Computed values

| crystal | space group | method | E_f [eV/atom] |
|---|---|---|---|
| HfPtSi | Pnma, orthorhombic | PBEsol | -1.17 |